Simulation summary

Q: What does RPBE give for an ordered alloy formed by replacing 1 out of every 16 Cu atoms with Os in Cu (Fm-3m, No. 225) (charge-neutral Cu15Os supercell (Im-3m))?
A: The mean lattice constant a (of the host's cell) is 3.689 Å.

Task: estimate the r2SCAN+rVV10 result for the band of the bend of OH bonded to two Hf (mixed with the rock of CH3 bonded to Si; the lower in wavenumber of 2 such; 2 modes per cell) at the reacting site after the step O-H* + SiMe3(NMe2) → O-SiMe3* + HNMe2 on OH-terminated amorphous HfO2 (6.7 OH nm⁻²) (in-plane cell area of 1.2 nm²) (remark: such values missed their lab check in r2SCAN+rVV10; one small patch, and a learned potential made the glass; the product may have lower forms).
Answer: harmonic wavenumber of the band's lowest mode 753 cm-1, harmonic wavenumber of the band's highest mode 779 cm-1, harmonic wavenumber (as seen by a field normal to the surface) 761 cm-1 and harmonic wavenumber (as seen by a field parallel to the surface) 771 cm-1